Computed values

Task: estimate the HSE result for the (001) surface of NaCuF3 (Pnma) (5.4 Å film).
Answer: surface energy γ 0.27 J m-2

Q: What does r²SCAN give for the orthorhombic ordered MgS0.2Se0.8 (010) surface (Immm) (10.8 Å thick film)?
A: The CBM depth below vacuum is 2.80 eV.

Task: estimate the mTASK result for Ga_Cd in rhombohedral CdCrF6 (R-3) (1 in every 4 substituted).
Answer: total spin moment per cell 9 μ_B and largest local magnetic moment (spin contribution) 2.519 μ_B

Task: estimate the SevenNet-l3i5 (machine-learned potential) result for the (11-20) surface of Nb2V2CN3 (P3m1) (4.3 Å film).
Answer: surface energy γ 2.06 J m-2

Q: What does HSE give for monoclinic YNb2O6 (C2/m) (remark: doubtful: it includes the strain energy of another functional's geometry)?
A: The formation enthalpy is -2.97 eV per atom.

Task: estimate the r²SCAN result for neutral Cu_S in trigonal CsCu3S2 (P-3m1) (simulation box of 36 atoms).
Answer: total spin moment per cell 1 μ_B and largest local magnetic moment (spin contribution) 0.147 μ_B

Q: What does HSE12 give for the (101) surface of Sc5Ru4Au (P4/mmm) (9.4 Å film)?
A: The WF is 3.33 eV.

Task: estimate the r²SCAN+D3(BJ) result for neutral F_i in trigonal ordered InSe0.875S0.125 (P3m1) (48 atoms per supercell, pure elements as reference).
Answer: defect formation energy -2.55 eV

Task: estimate the r²SCAN result for neutral Cu_Pt (next to 10 Cu and 2 Pt) in orthorhombic Pt3Cu5 (Cmmm) (simulation box of 32 atoms).
Answer: D(E) averaged from about 0.4 eV below to about 0.4 eV above EF 0.581 states/eV per atom

Task: estimate the GGA-PBEsol result for the (100) surface of InGaSSe (Pmn21) (3.9 Å film).
Answer: CBM depth below vacuum 4.50 eV

Q: What does optB88-vdW give for Al substituting for Zn in Cu4Zn3 (R-3) (16.7% Al)?
A: The D(E) averaged from about 0.4 eV below to about 0.4 eV above EF is 0.247 states/eV per atom.

Task: estimate the SOGGA result for neutral v_Cu in tetragonal Pd5Au2Cu (I4/mmm) (simulation box of 32 atoms).
Answer: D(E) averaged from about 0.4 eV below to about 0.4 eV above EF 1.194 states/eV per atom

Task: estimate the r²SCAN result for the rhombohedral BaPd2Ge (11-20) surface (R-3m) (6.5 Å thick film).
Answer: WF 3.04 eV

Q: What does HSE give for the orthorhombic TaNb2Mo3 (010) surface (Cmmm) (9.2 Å thick film)?
A: The computed band gap Eg is 0.00 eV.

Q: What does PET-OMat-S+D3(BJ) (machine-learned potential) give for a 2D form of monoclinic ordered In0.25Ga0.75Se0.75S0.25 (Pm) (2 ML)?
A: The cleavage energy is 0.32 J m-2.

Task: estimate the MS-B86bl result for SrNbO3 (R-3c) (remark: doubtful).
Answer: D(E) averaged from about 0.4 eV below to about 0.4 eV above EF 0.294 states/eV per atom